Calculated properties

[DFT-r2SCAN] fluorite-type lutetium dihydride (Fm-3m), F_H defect, sublattice concentration 1/16: average DOS within approximately ±0.4 eV of the Fermi level = 0.198 states/eV per atom
[DFT-r2SCAN] CoNiIn2 (P4/mmm): average DOS within approximately ±0.4 eV of the Fermi level = 0.435 states/eV per atom, spin polarization near E_F = -17.38 %, largest local spin magnetic moment μ_spin = 1.166 Bohr magnetons
[DFT (LDA)] KWO3 (Pm-3m): average DOS within approximately ±0.4 eV of the Fermi level = 0.193 states/eV per atom
[DFT (LDA)] nickel arsenide (Cm), Zn_As defect (site 2 of 2), sublattice concentration 1/18: average DOS within approximately ±0.4 eV of the Fermi level = 0.522 states/eV per atom
[LAK] palladium silicide (Pnma): average DOS within approximately ±0.4 eV of the Fermi level = 0.182 states/eV per atom
[DFT-PBEsol] CaNi4PbSi2 (P-6m2), Fe_Ni defect (7-fold site), sublattice concentration 1/16: average DOS within approximately ±0.4 eV of the Fermi level = 0.626 states/eV per atom
[DFT-PBEsol] AuAg2 (Cm): average DOS within approximately ±0.4 eV of the Fermi level = 0.260 states/eV per atom
[DFT (LDA)] Ir2PtNiSi4 (Pm): average DOS within approximately ±0.4 eV of the Fermi level = 0.254 states/eV per atom
[DFT-r2SCAN] Mo3CoB3 (Cmcm): average DOS within approximately ±0.4 eV of the Fermi level = 0.454 states/eV per atom
[DFT-r2SCAN] LiZn3 (P6_3/mmc), Ag_Zn defect, 16.7% Ag-doped: average DOS within approximately ±0.4 eV of the Fermi level = 0.257 states/eV per atom
[r2SCAN+D3(BJ)] GeSi3 (R-3m), neutral V_Ge defect, simulation box of 32 atoms: average DOS within approximately ±0.4 eV of the Fermi level = 0.464 states/eV per atom
[DFT (LDA)] WMoN2 (P3m1), O_N defect (site 4 of 4), 6.25% O-doped: average DOS within approximately ±0.4 eV of the Fermi level = 0.412 states/eV per atom
[PBE+D3(BJ)] Pt2Se3Te (P-3m1): average DOS within approximately ±0.4 eV of the Fermi level = 0.326 states/eV per atom
[BLYP] niobium monosulfide (P-6m2), Ta_Nb defect, 25% Ta-doped: average DOS within approximately ±0.4 eV of the Fermi level = 0.677 states/eV per atom
[vdW-DF-cx] Cu6GaSn (P-6m2), neutral V_Cu defect (site 2 of 2), simulation box of 24 atoms: average DOS within approximately ±0.4 eV of the Fermi level = 0.316 states/eV per atom
[r2SCAN+rVV10] Ge2InSbTe5 (P3m1), neutral V_Ge defect (site 2 of 2), simulation box of 36 atoms (remark: doubtful: the average over energy may be far from the value at the Fermi level itself, and can even change the other way): average DOS within approximately ±0.4 eV of the Fermi level = 0.289 states/eV per atom